First-principles data

At the r²SCAN level, Hf3NbZn8 (R3m, #160) (remark: metallic, and in good metals electrons carry most of the heat) shows a bulk-to-shear modulus ratio of 1.73, a longitudinal speed of sound of 4.76 km s⁻¹, a transverse acoustic velocity of 2.72 km s⁻¹, a Debye sound velocity vD of 3.02 km s⁻¹, a Debye temperature of 359 K and a minimum phonon thermal conductivity of 0.90 W m-1 K-1.